Simulation summary

Formula	Case	Functional	Remark	Closest Si-Ni contact of the antisite atom [Å]	Shortest Si-Si bond length at the antisite atom [Å]	Closest Si-O contact of the antisite atom [Å]	Bader charge of the Si antisite [e]	Voronoi volume of the Si antisite [Å^3]
Si substituting for Ni at the coincidence interface of Si-terminated NiSi2(111) with O-terminated α-quartz SiO2(0001)	most stable site, one antisite atom per 0.88 nm², matched at 7:4 surface cells, rotated by 19.1°, SiO2 strained by 2.4% and 2.4%	r2SCAN meta-GGA	an idealized interface, with no sites tried inside the SiO2; the partner has distorted	2.38	2.39	3.22	0.23	15.1